Formula	Space group	Case	Functional	Remark	Result
Hf₃Se (hafnium selenide)	Cmcm, orthorhombic	(110) facet, 10.1 Å thick film	HISS	-	density of states within about 0.2 eV of the Fermi level 0.613 states/eV per atom
Sc-Zn-Ga compound Sc₂ZnGa	P4/mmm, tetragonal	Sn substitutional on Ga, substitution level 1/8	DFT (r2SCAN)	-	lattice constant a 4.723 Å; lattice constant c 3.360 Å; mean distance from the doped site to its 8 nearest neighbours 2.971 Å; change in volume per atom 1.352 %
Cs2Li3Br5	C2/m	(010) surface, 8.7 Å film	HISS+SOC	-	calculated band gap 5.7 eV
Ti-V-Mn compound TiV₆Mn₂	C2/m, monoclinic	(100) facet, 17.6 Å thick film	DFT (r2SCAN)	-	density of states within about 0.2 eV of the Fermi level 1.064 states/eV per atom
Co-Ni compound CoNi₄	I4/m, tetragonal	(110) facet, 11.6 Å thick film	r²SCAN+rVV10	-	net magnetic moment 1.0 μB/atom
Au-In-Sn compound Au₆In₂Sn	C2/m, monoclinic	(100) facet, 8.7 Å thick film	hybrid DFT (HSE06)	-	calculated band gap 0.0 eV
Pt₃B₂ (platinum boride)	R-3c, rhombohedral	C substitutional on B, substitution level 1/16	MS0	-	density of states within about 0.4 eV of the Fermi level 0.169 states/eV per atom
Ni-Cu-Al compound NiCuAl₂	Fm-3m, cubic	(110) facet, 10.3 Å thick film	OFR2	-	work function 4.7 eV
ordered Mg₀.₂₅Zn₀.₇₅Rh(11-20) slab	R-3m, rhombohedral	4.2 Å thick film	DFT-PBEsol	-	work function 4.5 eV
La2AuP2O	C2/m	(110) surface, 8.0 Å film	MACE-MPA-0 (machine-learned potential)	-	surface energy 1.1 J/m2
Sc₂ZrO (scandium zirconium oxide)	Cmmm, orthorhombic	(100) facet, 9.5 Å thick film	MVS	-	work function 3.6 eV
Ti-In-Bi compound Ti₆InBi	Amm2, orthorhombic	neutral Ti-on-In antisite, supercell of 32 atoms	DFT-PBEsol	-	density of states within about 0.4 eV of the Fermi level 1.273 states/eV per atom
Pt-Ni compound Pt₅Ni	Cmmm, orthorhombic	(010) facet, 17.4 Å thick film	DFT-PBEsol	-	density of states within about 0.2 eV of the Fermi level 1.629 states/eV per atom; spin polarisation near the Fermi level -29.29 %; largest spin moment on one atom 0.778 μB
Hf₃Zr₂S₈Te₂	Cm, monoclinic	two-dimensional (2D) nanosheet, 2-layer slab	rVV10	-	work function 5.2 eV
BaAu2InSn	P4/nmm	(110) surface, 4.9 Å film	hybrid DFT (HSE06)	-	work function 3.3 eV
BaLaPd₂Sb₂ (barium lanthanum palladium antimonide)	P-3m1, trigonal	neutral Ba-on-La antisite, supercell size: 24 atoms, reference: pure elements	DFT-PBEsol	doubtful	formation energy 1.1 eV